Cl-terminated Si(100)-(2×1) (one Cl per dimer atom), etch step (*Si)2(*SiCl)SiCl + HCl(g) → (*Si)2SiCl2 + *SiHCl (HCl breaking the Si-Si dimer bond; doped with P; P in place of a subsurface Si, two bonds from the site), cell area 1.18 nm² by r2SCAN+rVV10 (remark: a state is metallic, and so sensitive to the k-mesh; for very heavy doping, and the dopant's effect is uncertain by about 0.1 eV) => ΔZPE of reaction, from isolated reactants to product 0.06 eV